{"compound": "SnHgAg2TeSe3", "space_group": "Cm", "method": "HSE06", "E_form [eV/atom]": -0.31}
{"compound": "Ti8N5", "space_group": "R-3m", "method": "r2SCAN", "E_form [eV/atom]": -1.60}
{"compound": "K2PbO3 (potassium metaplumbate)", "space_group": "Cmc2_1", "method": "r2SCAN", "E_form [eV/atom]": -1.37}
{"compound": "GaNb4C3", "space_group": "P6_3/mmc", "method": "r2SCAN", "E_form [eV/atom]": -0.66}